Calculated properties

V$_{2}$NbMoTe$_{8}$ (space group Pmm2), Hf replacing vanadium (site 1 of 2), 1 in 4 / SCAN+rVV10 / density of states within about 0.4 eV of the Fermi energy 0.474 states/eV per atom / DOS spin polarization near E$_{F}$ 9.87 % / net μ$_{spin}$ per cell 5.217 Bohr magnetons / largest on-site spin moment 1.574 Bohr magnetons
Sn$_{2}$ZnO$_{3}$ (space group Pmmn), atomically thin sheet, 1 layer / HSE06+D3 / ionization potential 5.8 eV
CoPd (11$\bar{2}$0) surface (space group P$\bar{6}$m2), 5.3 Å film / HSE12s / E$_{vac}$ − E$_{F}$ 4.5 eV
IrAsSe (space group P2$_{1}$3) / SCAN0 / strong-absorption onset (α = 10 μm⁻¹) 3.557 eV / reflectance at 589 nm 32.86 % / optical constant n at 589 nm 3.686 / imaginary refractive index (589 nm) 0.000 / optical constant n at 193 nm 2.761 / imaginary refractive index (193 nm) 3.078
RuRhGa2 (space group P4/mmm), neutral Rh vacancy, 32-atom cell / BEEF-vdW / density of states within about 0.4 eV of the Fermi energy 0.448 states/eV per atom
FeRhPd (110) surface (space group P4/nmm), 3.8 Å film / PBEsol+SOC / surface energy σ 2.4 J m⁻²
KTlInTiCl$_{6}$ (space group R3) / HSE / volume 31 Å³/atom
ZnGaAlS$_{4}$ (space group I$\bar{4}$), Au replacing Zn, 1 in 5 / r²SCAN / calculated max. energy gap near E$_{F}$ 2.469 eV / calculated energy gap between occupied and unoccupied states 0.111 eV
V$_{6}$Fe$_{7}$ (space group R$\bar{3}$m) / SevenNet-0 (machine-learned potential) / lowest optical-branch frequency at the BZ center (negative for an imaginary mode) 78.82 cm-1
PtNb$_{2}$Se$_{6}$ (space group C2/m), neutral O in an interstitial position, 27-atom cell, from the pure elements / r²SCAN+D3(BJ) / formation energy -0.4 eV
In$_{4}$Al$_{2}$N$_{3}$P$_{3}$ (space group Cm), neutral In vacancy (next to 1 N and 3 P), 36-atom cell, from the pure elements / PET-OMat-S (machine-learned potential) / formation energy 2.4 eV
InAl$_{2}$Ga$_{2}$BP$_{6}$ (space group Cm) / r²SCAN / calculated energy gap 1.0 eV